Computed values

When Mg_1 on Pd(100) is calculated with PBEsol, the nearest-neighbor Pd distance at the saddle point of the minimum-barrier hop is 2.45 Å, the adatom height at the transition state of the easiest hop, relative to the clean surface's outermost atom is 1.94 Å, the net atomic charge from Bader analysis at the saddle of the easiest hop is 1.19 e and the size of the adatom's Hirshfeld spin moment at the activated state of the easiest hop is 0.00 μ_B.